Calculated properties

r²SCAN gives NiAs-type CuSn in P6_3/mmc (uniaxial strain ∥ [0001]: -0.5%) a length of lattice vector a of 4.148 Å, a c-axis lattice parameter of 4.979 Å, a ρ of 8.158 g/cc, an avg. NN distance rNN of 2.594 Å, a d_min(Cu–first shell) of 2.490 Å and a largest Cu–ligand distance in the first coordination shell of 2.699 Å. Measurements on unstrained CuSn (NiAs type, P63/mmc) find a = 4.198, c = 5.096 Å.